We ran r²SCAN+rVV10 on a surface Hf atom (bonded to 5 O and 2 F, and to O of the adsorbate; 1.4 Å below the adsorbate-free surface's top heavy atom) beside reacted hexafluoroacetylacetone (enol) (split into C5HF6O2 (on Hf) and H (on O)) on fluorinated monoclinic HfO2(001) with 7.6 × 10¹⁴ bridging F atoms/cm² (coverage 0.95 × 10¹⁴ cm⁻²) (remark: one of several forms of this termination; the surface is metastable, as it has a lower form; other products may be lower) and found that its smallest bond length d(Hf–O) is 2.03 Å, its longest Hf–O bond length is 2.31 Å, its smallest bond length d(Hf–F) is 2.06 Å, its longest Hf–F bond length is 2.17 Å and its d(Hf–O_ads) is 2.24 Å.